Computed values

r2SCAN predicts that germanium replacing aluminum neighboring germanium replacing aluminum in AlN (energetically preferred configuration in each charge state) (remark: the pair may not be bound; not checked against measurements) has a lowest principal value of the force dipole tensor at defect charge q = +2, Fermi level at the top of the valence band (positive when it dilates the crystal) of -4.8 eV, an intermediate principal value of the elastic dipole tensor (positive = expansive) for charge state +2, Fermi level at the VBM of -4.7 eV and a maximum principal elastic dipole, charge +2, E<sub>F</sub> − E<sub>VBM</sub> = 0 (positive for expansion) of 15.4 eV.
r2SCAN predicts that a cadmium vacancy in CdTe (energetically preferred configuration in each charge state) (remark: not checked against measurements) has a lowest eigenvalue of the elastic dipole tensor in charge state 0 (positive for lattice expansion) of -5.3 eV, an intermediate principal elastic dipole component, charge 0 (sign convention: positive = expansive) of -1.5 eV and a maximum eigenvalue of the elastic dipole tensor P<sub>ij</sub> for q = 0 (positive = expansive) of 0.0 eV.
HSE06 gives silicon on the nitrogen site neighboring hafnium replacing silicon in β-Si<sub>3</sub>N<sub>4</sub> (energetically preferred configuration in each charge state) (remark: the supercell may bias an open shell's anisotropy; not checked against measurements) a lowest principal value of the force dipole tensor at defect charge q = -2, Fermi level at the top of the valence band (positive when it dilates the crystal) of 13.5 eV, an intermediate principal value of the elastic dipole tensor (positive = expansive) for charge state -2, Fermi level at the VBM of 18.9 eV and a maximum principal elastic dipole, charge -2, E<sub>F</sub> − E<sub>VBM</sub> = 0 (positive for expansion) of 36.7 eV.
HSE06 predicts that a silicon vacancy neighboring boron replacing silicon in 4H-SiC [P6<sub>3</sub>mc, No. 186] (energetically preferred configuration in each charge state) (remark: the spin is unsure; the pair may not be bound; not checked against measurements) has a lowest principal value of the force dipole tensor at defect charge q = -3, Fermi level at the top of the valence band (positive when it dilates the crystal) of -10.0 eV, an intermediate principal value of the elastic dipole tensor (positive = expansive) for charge state -3, Fermi level at the VBM of -4.6 eV and a maximum principal elastic dipole, charge -3, E<sub>F</sub> − E<sub>VBM</sub> = 0 (positive for expansion) of 6.7 eV.
PBEsol predicts that the gold interstitial in BN [F-43m, No. 216] (in the lowest-energy configuration along its migration path) (remark: not checked against measurements) has a lowest principal value of the force dipole tensor at defect charge q = +1, Fermi level at the top of the valence band (positive when it dilates the crystal) of 45.1 eV, an intermediate principal value of the elastic dipole tensor (positive = expansive) for charge state +1, Fermi level at the VBM of 48.6 eV and a maximum principal elastic dipole, charge +1, E<sub>F</sub> − E<sub>VBM</sub> = 0 (positive for expansion) of 79.8 eV.
HSE06 gives La on Al's site next to Zr on Al's site in α-Al2O3 [R-3c] (in its lowest form at each charge) (remark: not checked against measurements) a lowest principal value of the force dipole tensor at defect charge q = +1, Fermi level at the top of the valence band (positive when it dilates the crystal) of 38.2 eV, an intermediate principal value of the elastic dipole tensor (positive = expansive) for charge state +1, Fermi level at the VBM of 50.4 eV and a maximum principal elastic dipole, charge +1, E<sub>F</sub> − E<sub>VBM</sub> = 0 (positive for expansion) of 50.4 eV.
HSE06 gives nitrogen replacing oxygen neighboring aluminum replacing magnesium in MgO (energetically preferred configuration in each charge state) (remark: the supercell may bias an open shell's anisotropy; not checked against measurements) a lowest principal value of the force dipole tensor at defect charge q = +1, Fermi level at the top of the valence band (positive when it dilates the crystal) of -3.5 eV, an intermediate principal value of the elastic dipole tensor (positive = expansive) for charge state +1, Fermi level at the VBM of -1.1 eV and a maximum principal elastic dipole, charge +1, E<sub>F</sub> − E<sub>VBM</sub> = 0 (positive for expansion) of 2.5 eV.
DD-r2SCAN gives the nitrogen interstitial neighboring a tellurium substitutional in Si (energetically preferred configuration in each charge state) a lowest principal value of the force dipole tensor at defect charge q = +1, Fermi level at the top of the valence band (positive when it dilates the crystal) of 8.5 eV, an intermediate principal value of the elastic dipole tensor (positive = expansive) for charge state +1, Fermi level at the VBM of 8.8 eV and a maximum principal elastic dipole, charge +1, E<sub>F</sub> − E<sub>VBM</sub> = 0 (positive for expansion) of 23.4 eV.
DD-r2SCAN predicts that silicon replacing zinc neighboring copper replacing zinc in ZnO (energetically preferred configuration in each charge state) (remark: not checked against measurements) has a lowest principal value of the force dipole tensor at defect charge q = +1, Fermi level at the top of the valence band (positive when it dilates the crystal) of -1.4 eV, an intermediate principal value of the elastic dipole tensor (positive = expansive) for charge state +1, Fermi level at the VBM of -0.1 eV and a maximum principal elastic dipole, charge +1, E<sub>F</sub> − E<sub>VBM</sub> = 0 (positive for expansion) of 1.9 eV.
DD-r2SCAN gives Lu on Hf's site next to a vacancy of O in monoclinic HfO2 [P21/c] (in its lowest form at each charge) (remark: not checked against measurements) a lowest principal value of the force dipole tensor at defect charge q = +1, Fermi level at the top of the valence band (positive when it dilates the crystal) of 2.3 eV, an intermediate principal value of the elastic dipole tensor (positive = expansive) for charge state +1, Fermi level at the VBM of 5.7 eV and a maximum principal elastic dipole, charge +1, E<sub>F</sub> − E<sub>VBM</sub> = 0 (positive for expansion) of 6.8 eV.
DD-r2SCAN predicts that fluorine replacing oxygen neighboring aluminum replacing silicon in Si<sub>2</sub>N<sub>2</sub>O [Cmc2<sub>1</sub>, No. 36] (energetically preferred configuration in each charge state) (remark: the pair may not be bound; not checked against measurements) has a lowest principal value of the force dipole tensor at defect charge q = -2, Fermi level at the top of the valence band (positive when it dilates the crystal) of 0.8 eV, an intermediate principal value of the elastic dipole tensor (positive = expansive) for charge state -2, Fermi level at the VBM of 10.0 eV and a maximum principal elastic dipole, charge -2, E<sub>F</sub> − E<sub>VBM</sub> = 0 (positive for expansion) of 11.1 eV.
DD-r2SCAN predicts that tin replacing phosphorus in GaP (energetically preferred configuration in each charge state) (remark: the spin is unsure; not checked against measurements) has a lowest principal value of the force dipole tensor at defect charge q = +1, Fermi level at the top of the valence band (positive when it dilates the crystal) of 7.0 eV, an intermediate principal value of the elastic dipole tensor (positive = expansive) for charge state +1, Fermi level at the VBM of 7.0 eV and a maximum principal elastic dipole, charge +1, E<sub>F</sub> − E<sub>VBM</sub> = 0 (positive for expansion) of 13.9 eV.
HSE06 predicts that silicon replacing germanium neighboring gallium replacing germanium in rutile GeO<sub>2</sub> (energetically preferred configuration in each charge state) (remark: the supercell may bias an open shell's anisotropy; not checked against measurements) has a lowest principal value of the force dipole tensor at defect charge q = +1, Fermi level at the top of the valence band (positive when it dilates the crystal) of -5.9 eV, an intermediate principal value of the elastic dipole tensor (positive = expansive) for charge state +1, Fermi level at the VBM of 0.5 eV and a maximum principal elastic dipole, charge +1, E<sub>F</sub> − E<sub>VBM</sub> = 0 (positive for expansion) of 8.7 eV.
r2SCAN gives titanium replacing zirconium neighboring calcium replacing zirconium in baddeleyite (ZrO<sub>2</sub>) (energetically preferred configuration in each charge state) (remark: not checked against measurements) a lowest principal value of the force dipole tensor at defect charge q = -2, Fermi level at the top of the valence band (positive when it dilates the crystal) of -1.5 eV, an intermediate principal value of the elastic dipole tensor (positive = expansive) for charge state -2, Fermi level at the VBM of 3.7 eV and a maximum principal elastic dipole, charge -2, E<sub>F</sub> − E<sub>VBM</sub> = 0 (positive for expansion) of 12.3 eV.
r2SCAN gives nitrogen replacing arsenic neighboring copper replacing gallium in GaAs (energetically preferred configuration in each charge state) a lowest principal value of the force dipole tensor at defect charge q = -2, Fermi level at the top of the valence band (positive when it dilates the crystal) of -15.8 eV, an intermediate principal value of the elastic dipole tensor (positive = expansive) for charge state -2, Fermi level at the VBM of -15.8 eV and a maximum principal elastic dipole, charge -2, E<sub>F</sub> − E<sub>VBM</sub> = 0 (positive for expansion) of -13.7 eV.